First-principles data

When orthorhombic dithallium tritelluride (space group Pbam) is calculated with DFT-r2SCAN, the magnetic moment per atom is 0.0 Bohr magnetons per atom.
When tetragonal CdMgCa (space group P4/nmm) is calculated with DFT-r2SCAN, the magnetic moment per atom is 0.0 Bohr magnetons per atom.
When monoclinic AuGeAs$_{2}$Te$_{5}$ (space group P2/m) is calculated with r2SCAN+rVV10, the magnetic moment per atom is 0.0 Bohr magnetons per atom.
We ran r2SCAN+rVV10 on hexagonal Ir$_{3}$ZrB$_{4}$ (space group P6$_{3}$/m) and found that its magnetic moment per atom is 0.0 Bohr magnetons per atom.
We ran DFT-r2SCAN on Pt3Al5Si (space group C2/c) and found that its magnetic moment per atom is 0.0 Bohr magnetons per atom.
When Nb3Te4 (space group P63/m) is calculated with r2SCAN+rVV10, the magnetic moment per atom is 0.0 Bohr magnetons per atom.
We ran DFT-r2SCAN on cubic SnFeLu (space group F$\bar{4}$3m) and found that its magnetic moment per atom is 0.0 Bohr magnetons per atom.
When monoclinic RbSeO$_{2}$F (space group Cc) is calculated with DFT-r2SCAN, the magnetic moment per atom is 0.0 Bohr magnetons per atom.
When orthorhombic CdIBr (space group Pmmn) is calculated with r2SCAN+rVV10, the magnetic moment per atom is 0.0 Bohr magnetons per atom.
When hexagonal Y$_{3}$Ca$_{2}$Ge$_{3}$ (space group P6$_{3}$/mcm) is calculated with DFT-r2SCAN, the magnetic moment per atom is 0.1 Bohr magnetons per atom.
When cubic dinickel phosphide (space group Fm$\bar{3}$m) is calculated with DFT-PBEsol, the magnetic moment per atom is 0.0 Bohr magnetons per atom.
We ran DFT-HSE06 on rhombohedral Ga$_{2}$MgN$_{2}$ (space group R$\bar{3}$m) and found that its magnetic moment per atom is 0.0 Bohr magnetons per atom.
We ran DFT-r2SCAN on orthorhombic NbTa$_{2}$N$_{3}$S$_{3}$ (space group Pmmn) and found that its magnetic moment per atom is 0.0 Bohr magnetons per atom.
When rhombohedral Li$_{3}$P$_{2}$ (space group R$\bar{3}$m) is calculated with DFT-PBEsol, the magnetic moment per atom is 0.0 Bohr magnetons per atom.
When monoclinic As$_{4}$Te$_{3}$S$_{3}$ (space group P2$_{1}$) is calculated with DFT-r2SCAN, the magnetic moment per atom is 0.0 Bohr magnetons per atom.
When tetragonal Sn$_{3}$Li (space group I4/mmm) is calculated with DFT-r2SCAN, the magnetic moment per atom is 0.0 Bohr magnetons per atom.
We ran DFT-HSE06 on LiYS2 (space group R-3m) and found that its magnetic moment per atom is 0.0 Bohr magnetons per atom.
We ran r2SCAN+rVV10 on SrBeBiH (space group P3m1) and found that its magnetic moment per atom is 0.0 Bohr magnetons per atom.
When tetragonal PtLiSi$_{4}$ (space group I4/mcm) is calculated with DFT-r2SCAN, the magnetic moment per atom is 0.0 Bohr magnetons per atom.
When orthorhombic HfLiCsSe$_{3}$ (space group Cmcm) is calculated with r2SCAN+rVV10, the magnetic moment per atom is 0.0 Bohr magnetons per atom.
When MgZn2-type Pb$_{2}$K is calculated with DFT-r2SCAN, the magnetic moment per atom is 0.0 Bohr magnetons per atom.
When TiNb2MoN4 (space group P-6m2) is calculated with DFT-r2SCAN, the magnetic moment per atom is 0.1 Bohr magnetons per atom.
We ran DFT-r2SCAN on cubic Na$_{2}$KAs (space group Fm$\bar{3}$m) and found that its magnetic moment per atom is 0.0 Bohr magnetons per atom.
We ran DFT-r2SCAN on CaHF (space group P-62m) and found that its magnetic moment per atom is 0.0 Bohr magnetons per atom.
When tetragonal Cu$_{2}$YNaO$_{4}$ (space group P4/mmm) is calculated with DFT-HSE06, the magnetic moment per atom is 0.0 Bohr magnetons per atom.
We ran DFT-r2SCAN on orthorhombic HgAgLiI$_{4}$ (space group P222) and found that its magnetic moment per atom is 0.0 Bohr magnetons per atom.
When hexagonal Ti$_{2}$Be$_{3}$N$_{4}$ (space group P$\bar{6}$m2) is calculated with r2SCAN+rVV10, the magnetic moment per atom is 0.0 Bohr magnetons per atom.
When orthorhombic Na$_{7}$H$_{2}$P$_{3}$O$_{12}$ (space group Pmn2$_{1}$) is calculated with DFT-r2SCAN, the magnetic moment per atom is 0.0 Bohr magnetons per atom.
We ran DFT-r2SCAN on orthorhombic Au$_{2}$NaAs$_{2}$ (space group Cmcm) and found that its magnetic moment per atom is 0.0 Bohr magnetons per atom.
We ran r2SCAN+rVV10 on orthorhombic barium monosilicide (space group Cmcm) and found that its magnetic moment per atom is 0.0 Bohr magnetons per atom.
We ran r2SCAN+rVV10 on tetragonal rubidium aluminate (space group I$\bar{4}$2d) and found that its magnetic moment per atom is 0.0 Bohr magnetons per atom.
When hexagonal NbLuN$_{2}$ (space group P6$_{3}$/mmc) is calculated with r2SCAN+rVV10, the magnetic moment per atom is 0.0 Bohr magnetons per atom.